HSE06 on r²SCAN geometries run on amorphous In-Ga-Zn oxide (In:Ga:Zn = 1:1:2), O atom (bonded to 1 In, 1 Ga and 1 Zn; 3.00 Å from the defect) at an O vacancy (charge +2; the missing O was bonded to 2 In and 1 Ga; nearest metals In at 2.3 Å, In at 2.3 Å, Ga at 3.2 Å, Ga at 3.3 Å and Ga at 3.3 Å) (remark: such values missed their lab check; a learned potential made the glass; includes a lasting rearrangement of the glass) finished: oxygen-17 quadrupolar coupling C_Q = 5.38 MHz
LAK on r²SCAN geometries run on a-InGaZnO (In:Ga:Zn = 5:1:6), O atom (bonded to 2 In and 1 Zn; 3.65 Å from the defect) at an O vacancy holding one H (charge +1; as H on metal; the missing O was bonded to 3 In and 1 Zn; nearest metals Zn at 2.0 Å, In at 2.3 Å, In at 2.4 Å, In at 2.8 Å and In at 2.8 Å) (remark: such values missed their lab check; a learned potential made the glass) finished: oxygen-17 quadrupolar coupling C_Q = 3.70 MHz